## Cl-adsorbed Si(111) (θ = 3.9 Cl/nm², clean starting surface: 2×2 with adatoms and rest atoms), reaction 1/2 Cl2(g) → Cl(surface), in-plane supercell area: 1.53 nm2
r2SCAN+rVV10 results
remark: this method missed its lab check on metals
average reaction energy from zero to this coverage: -2.79 eV
average ΔE of reaction over the coverage range from 2.6 per nm² to the present coverage: -2.58 eV

## the transition state for diffusion of H into the N-terminated ε-TaN(10-11) surface, the most weakly bound atom of an adsorbed layer of 9.5 H atoms/nm² (8 per cell), with the others left on the surface, between its most stable site on the surface and that up to 2.15 Å deep
rev-vdW-DF2 results
remark: the highest saddle may be that of a move along the surface; the saddle leads to a state with another adatom moved
largest H-induced displacement of a host atom (all H atoms in the cell combined): 0.13 angstrom
host-lattice strain energy per cell due to all H atoms: 0.76 eV

## gas-phase protolysis Ti(N(CH3)2)3Cp + HI → Ti(N(CH3)2)2CpI + HN(CH3)2
transition-state theory with Eckart tunneling on ωB97M-V//ωB97X-D3(BJ) results
remark: this method missed its lab check on rates; in ωB97M-V at 300 °C it's limited by collisions, so only an upper bound; overstated, as the saddle lies below the reactants
log10 k_HPL at 100 °C (k in cm³/molecule/s): -9.6
log10 k_HPL at 200 °C (k in cm³/molecule/s): -9.6
log10 k_HPL at 300 °C (k in cm³/molecule/s): -9.5
log10 k_HPL at 400 °C (k in cm³/molecule/s): -9.5

## cyclic C(CH3)CH2CH2CHCH adsorbed on the Rh(100) surface
rev-vdW-DF2 results
Bader net charge Q_ads: -0.04 e
work-function difference between the surface with and without the adsorbate, one adsorbate per 1.16 nm²: -0.95 eV
highest harmonic wavenumber of the adsorbate: 3023 cm-1

## reaction Hf(MeCp)* + H* → Hf* + MeCpH* on Si-terminated HfSi(210) (axes b < c < a), MeCpH: 1-methylcyclopentadiene
optB88-vdW//rev-vdW-DF2 results
remark: the same calculation in rev-vdW-DF2 missed its lab check; only an estimate, as no saddle converged
activation barrier from reactants adsorbed at infinite separation: 2.71 eV

## MoP in P-6m2, WC-type structure, in shear on (0001) along [1-100], other stresses relaxed
PBEsol results
remark: the same calculation in r2SCAN missed its lab check
τ_ideal (true shear stress, first peak): 23.0 GPa

## one-layer MoS2 with 1.4 S atoms per nm² replaced by F, recoil ejection of Mo from the surface, Mo pushed directly away from the surface along its normal, 5 Mo-S and 1 Mo-F bonds holding it, 1.58 Å beneath the uppermost atom, 1.40 nm² cell at 0 K
r2SCAN molecular dynamics results
remark: not checked against measurements; it probably has to squeeze past another atom
threshold energy for recoil ejection: 17.1 eV
recoil threshold in units of the frozen-atom removal energy: 1.46

## amorphous In-Ga-Zn oxide (In:Ga:Zn = 3:1:1), O atom (bonded to 3 In and 1 Ga; 3.45 Å from the defect) at an O vacancy holding one H (charge +1; as H on metal; the missing O was bonded to 2 In, 1 Ga and 1 Zn; nearest metals Ga at 1.7 Å, In at 2.2 Å, In at 2.3 Å, Zn at 2.7 Å and Ga at 3.2 Å)
HSE06 on r2SCAN geometries results
remark: such values missed their lab check; a learned potential made the glass; includes a lasting rearrangement of the glass
electric quadrupole coupling constant C_Q of the O-17 nucleus: -1.89 MHz

## C replacing O, plus added H, near the interface of an amorphous HfO2 layer on amorphous In3GaZn2O8, distance from interface 1 into the amorphous In3GaZn2O8: 0.5 Å
TASK results
remark: one site in one model; the glass itself may hold the carrier; the passivant doesn't stay bonded at the defect; includes a wider rearrangement of the stack; the same calculation in HSE06 missed its lab check
(+3/-1) charge transition level above the a-In3GaZn2O8 VBM: 1.48 eV

## TiO2 in No. 136, rutile-type structure, shear on (110) along [001], other stresses relaxed
RPBE results
remark: not checked against measurements; in r2SCAN an instability sets in before the peak
engineering shear strain γ at the ideal shear strength: 22.9 %

## excess In atom in non-crystalline Ta75Si25, initial guess: largest voids, structure relaxed, mean across sites
PBEsol on r2SCAN geometries results
remark: not checked against measurements; a learned potential made the glass
solution energy with bulk indium as the reference state: 2.46 eV

## the (20-25)[1-210] symmetric tilt grain boundary in hcp Hf
RPBE results
remark: not checked against measurements; a lower structure may exist
W_sep: 2.94 J/m^2

## B1-phase GaN with Sr occupying 4.17% and Si occupying 4.17% of cation sites, no applied stress, one SQS realization with cell contents Ga44Sr2Si2N48
r2SCAN+rVV10 results
remark: not checked against measurements
a: 4.255 angstrom

## H-Ge(110) surface with each top Ge atom singly terminated, etch step (*Ge)(*GeH)2Ge• + PF5(g) → (*Ge)(*GeH)2GeF + PF4(g) (the dangling bond taking F from PF5), lateral cell size: 1.36 nm²
HSE06-D3(BJ)//r2SCAN+rVV10 results
remark: its k-points omit Γ, so the gap may be too wide
computed HOMO–LUMO gap of the thin slab before the step, including surface states: 1.14 eV
highest occupied level of the slab relative to the vacuum level before reaction: -5.04 eV
pre-reaction lowest unoccupied energy level of the slab with respect to vacuum: -3.90 eV
computed Eg of the thin slab at the TS, surface states included: 1.68 eV
computed HOMO–LUMO gap of the thin slab after the step (including surface states, any gaseous product removed): 2.48 eV
slab HOMO energy vs. vacuum after reaction, with any gas-phase product removed: -5.36 eV

## (CH3)2NNH2* → N(CH3)2* + NH2* on Ru(0001) precovered with 9.8 O atoms/nm², periodic surface cell of 1.02 square nanometres
harmonic transition-state theory on optB88-vdW//rev-vdW-DF2 results
remark: the same calculation in rev-vdW-DF2 missed its lab check on clean surfaces' barriers; may be too fast, as any rise to the separated fragments isn't counted
log10 k_fwd (s⁻¹) at 200 °C: 7.6
log10 k_fwd (s⁻¹) at 300 °C: 8.7
log10 k_fwd (s⁻¹) at 400 °C: 9.5

## a-SiO2 with a surface fluorine concentration of 4.1 at./nm², etch step (*O)3SiF + H2O(g) → (*O)2SiF(OH) + *OH (H2O breaking the Si-O back bond), 1.45 nm² slab cell, reaction at the Si with starting bonds of 1.56 Å to F and 1.61, 1.62 and 1.64 Å to O, of which the 1.62 Å one is cleaved
r2SCAN+rVV10 results
remark: this method missed its lab check on barriers; one patch of a glass that a learned potential made; one site of one small amorphous model; the surface is metastable, as it has a lower form
ΔE‡ relative to the adsorbed reactants: 1.23 eV
E(TS) − E(separated reactants): 0.89 eV
backward activation energy Ea,b: 1.91 eV
overall Ea (max. rise from any state to a later state): 1.23 eV

## monoclinic ZrO2, Al-C pair (AlZr–CO), charge 0, spin 1/2, on the O site with 3 Zr at a mean 2.09 Å, about C1 symmetry, nucleus: Zr with 7 O at 2.06 to 2.29 Å and 1 C at 2.78 Å, 2.78 Å from the atom with the most spin
DD-PBE0 on HSE06 geometries results
remark: this charge is never the stable one; the isotropic part lacks core polarization
⁹¹Zr dipolar hyperfine term T (A∥ = a_iso + 2T): -2.61 MHz

## ferroelectric o-phase (Pca21) Hf0.5Zr0.5O2 (001) layer between two grounded Ti-terminated TiN (111) contacts, 8 cation planes thick, ordered alloy, rock-salt TiN strained to fit the film, abrupt single-domain model, polarization counted from cubic fluorite, polarized from bottom to top, with one added O atom between cation planes 6 and 7 from the bottom, one per 79 Å², neutral cell
LDA on r2SCAN+rVV10 geometries results
remark: not checked against measurements; the film became distorted at an interface
added-O formation energy with O2 at 0 K as reference, no corrections: -4.74 eV

## Cl diffusion along the Σ5 (310)[001] symmetric tilt grain boundary in fcc Ag
RPBE results
remark: the same calculation in r2SCAN missed its lab check
vacancy-mediated migration barrier of substitutional Cl on Ag sites along [001], as an Cl–vacancy pair: 0.63 eV
vacancy-mediated migration barrier of substitutional Cl on Ag sites along [1-30], as an Cl–vacancy pair: 0.76 eV
energy barrier for Cl interstitial or interstitialcy migration along [001]: 0.37 eV
energy barrier for Cl interstitial or interstitialcy migration along [1-30]: 0.57 eV

## Ni2Al3 in No. 164, vacancy-assisted Cr migration, on the Al sublattice, in a pair with one Al vacancy
optB86b-vdW on r2SCAN geometries results
remark: the same calculation in r2SCAN missed its lab check; an upper bound
activation energy for diffusion with a frozen-in vacancy concentration: 0.55 eV

## amorphous phase of In-Ga-Zn-O with 4:1:1 cation stoichiometry, O atom (bonded to 2 In and 1 Ga; to 3 In and 1 Ga without the defect; 3.41 Å from the defect) at an O vacancy (charge +2; the missing O was bonded to 3 In and 2 Zn; nearest metals In at 2.3 Å, Zn at 2.5 Å, In at 2.5 Å, Zn at 2.5 Å and In at 2.6 Å)
HSE06 on r2SCAN geometries results
remark: such values missed their lab check; a learned potential made the glass; includes a lasting rearrangement of the glass
electric quadrupole coupling constant C_Q of the O-17 nucleus: -3.27 MHz

## Ru2Al3 in No. 139, one S atom captured by the Al monovacancy, most favorable of the nonequivalent Al sites, S surrounded by 4 Ru and 5 Al, counting the cost of creating the vacancy, chemical potentials of S from gaseous S2 and of Al from its elemental phase
RPBE on rescaled r2SCAN geometries results
remark: not checked against measurements
solution energy E_sol excluding zero-point energy: 0.35 eV
ΔE_sol (with r2SCAN ZPE correction): 0.39 eV

## Zn substituting for Al near the a-Al2O3/a-In3GaZn2O8 interface, 4.8 Å into the amorphous Al2O3 from interface 2, at a site bonded to 5 O, Fermi level at the VBM of amorphous In3GaZn2O8, against hcp Zn and fcc Al
HSE06 results
remark: one site in one model; a hybrid's energy for a metal is a doubtful reference; not checked against measurements
E^f (q = -1): 6.75 eV

## amorphous phase of In-Ga-Zn-O with 1:1:2 cation stoichiometry, O atom (bonded to 1 In and 2 Ga; 2.63 Å from the defect) at interstitial H (charge -1; as H on metal; nearest metals Zn at 1.6 Å, In at 1.9 Å, Ga at 2.5 Å, Ga at 3.0 Å and Ga at 3.4 Å)
LAK on r2SCAN geometries results
remark: such values missed their lab check; a learned potential made the glass; usually not the lowest form at this charge; includes a lasting rearrangement of the glass
electric quadrupole coupling constant C_Q of the O-17 nucleus: 5.78 MHz

## amorphous gallium zinc oxide with an atomic Ga:Zn ratio of 1:5, O atom (bonded to 3 Zn; 3.63 Å from the defect) at interstitial H (charge -1; as a hydroxyl; nearest metals Zn at 2.4 Å, Zn at 2.5 Å, Zn at 2.6 Å, Zn at 2.6 Å and Zn at 2.8 Å)
r2SCAN results
remark: not checked against measurements; a learned potential made the glass; it may ionize in a larger cell; metals trap two of the electrons, and in HSE06 such forms are almost never as stable as charge +1; includes a lasting rearrangement of the glass; without the cell's charged background, about 0.2 eV higher per unit of positive charge; with the core hole its sign may differ
initial-state O 1s core-level binding energy shift relative to the O average in the defect-free film: -0.74 eV
ΔEB(O 1s, initial state) with respect to the same site in the defect-free cell: -0.26 eV

## diamond (C), S-H pair (S_C–H_i), charge -1, atom: C with 3 C at 1.45 to 1.54 Å and 1 S at 1.71 Å, 1.7 Å from the defect
r2SCAN ΔSCF results
remark: such values missed their lab check; one k-point can split like atoms by about 0.3 eV
ΔEB(C 1s) relative to the perfect crystal: -2.32 eV
initial-state contribution to the C 1s core-level shift relative to the perfect crystal: -1.72 eV
ΔEB(C 1s) due to final-state effects (vs. the pristine host): -0.60 eV

## amorphous phase of In-Ga-Zn-O with 10:1:1 cation stoichiometry, In atom (bonded to 6 O at 2.12 to 2.27 Å), quenched sample no. 7, free of defects
r2SCAN results
remark: such values missed their lab check, which had only other elements; a learned potential made the glass
QCC C_Q for In-115: -166 MHz
EFG tensor asymmetry: 0.55

## wurtzite AlN in P63mc, Sc on Al's site next to interstitial N, charge +1, Cs symmetry, local vibrational mode: the only one, mainly a stretch of N-N
r2SCAN results
harmonic frequency: 1590 cm-1
harmonic frequency ω with nitrogen-15 substituted for the defect's nitrogen-14 atom: 1561 cm-1
vibrational frequency in the harmonic approximation with an N at 1.26 Å from the defect's N labeled as ¹⁵N rather than ¹⁴N: 1566 cm-1

## V_O in a-In-Y-O (In:Y = 5:1), EF at the CBM, referenced to ½O2
DD-PBE0 results
remark: a learned potential made the glass; not checked against measurements; some of its traps are shallow in r2SCAN, and may ionise in a larger cell; at some sites another trap is over 1 eV lower
standard deviation of the formation energy over sites, charge state 0: 1.01 eV

## baddeleyite-type HfO2, Sr-Ti pair (SrHf–TiHf), charge -1, spin 1/2, about C1 symmetry, nucleus: Hf with 7 O at 2.02 to 2.30 Å, 2.13 Å from the atom with the most spin
PBEsol on HSE06 geometries results
remark: this charge is never the stable one
N↑ − N↓ in the atom's Voronoi cell: -0.001 electrons

## a-In2O3, reaction In-O + HBr → In-Br + H-O of one molecule with one In-O bond, attack at In 5-fold coordinated by O, leaving O 3-fold coordinated by In at 93° and 115° to the reacting bond, one 2.07 Å bond chosen for low TS and product energies
r2SCAN on r2SCAN+rVV10 geometries results
remark: the same calculation in r2SCAN+rVV10 missed its lab check on reaction energies; a learned potential made the glass; other bonds change too; the search is unsure in glasses with a metal; the molecule splits at another bond first; the attacked bond doesn't fully break
reaction energy relative to the gas-phase molecule and the pristine glass (negative = exothermic): 0.07 eV

## amorphous indium gallium oxide with an atomic In:Ga ratio of 1:1, O atom (bonded to 2 In and 1 Ga; 2.90 Å from the defect) at an O vacancy holding one H (charge +1; as H on metal; the missing O was bonded to 1 In and 2 Ga; nearest metals Ga at 1.9 Å, In at 2.3 Å, Ga at 2.8 Å, In at 3.5 Å and In at 3.6 Å)
r2SCAN results
remark: not checked against measurements; a learned potential made the glass; without the cell's charged background, about 0.2 eV higher per unit of positive charge; with the core hole its sign may differ
initial-state O 1s core-level binding energy shift relative to the O average in the defect-free film: 0.20 eV
ΔEB(O 1s, initial state) with respect to the same site in the defect-free cell: -0.09 eV